Calculated properties

Pd8Au2Te [C2/m], (001) surface | DFT-r2SCAN | WF 4.8 eV
NiRhBe₂ [Fm3̄m], (331) face, NSP calculation | DFT-r2SCAN | WF 4.8 eV
Y₃GaO [Cmcm], (001) face | r2SCAN+rVV10 | WF 2.7 eV
Zr2Fe3Ge [P63/mmc], (10-12) surface | DFT-r2SCAN | WF 3.4 eV
Ca2Pd2Pt2P3 [I-4m2], (114) surface | DFT-r2SCAN | WF 4.2 eV
BaRhSn₄ [Cmcm], (112) face | RPBE | WF 3.5 eV
Ta2WSn [P42/mmc], (001) surface | DFT-r2SCAN | WF 4.2 eV
D0a NbNi₃, (100) face, NSP calculation | r2SCAN+rVV10 | WF 4.9 eV
Co₂Ga₃ [P3̄m1], (112̄0) face | DFT-r2SCAN | WF 4.5 eV
hcp elemental thallium, (0001) face | r2SCAN+rVV10 | WF 3.7 eV [expt.: Tl (P63/mmc): work function 3.9 eV (clean surface in vacuum)]
Zr4SiN2 [Cmcm], (130) surface | DFT-PBEsol | WF 3.6 eV
MnP-type cobalt monophosphide, (210) face | DFT-r2SCAN | WF 5.2 eV
La₆GaSi₂ [Immm], (101) face | r2SCAN+rVV10 | WF 3.3 eV
Y₂PdIn [Fm3̄m], (110) face | DFT-r2SCAN | WF 3.5 eV
Ti₂GeN [P6₃/mmc], (101̄0) face | DFT-r2SCAN | WF 3.6 eV
Pt₂In₃ [P3̄m1], (0001) face | r2SCAN+rVV10 | WF 4.2 eV